Q: What does SevenNet-l3i5 (machine-learned potential) give for YGaO3 (R-3c)?
A: The heat of formation is -2.63 eV atom⁻¹.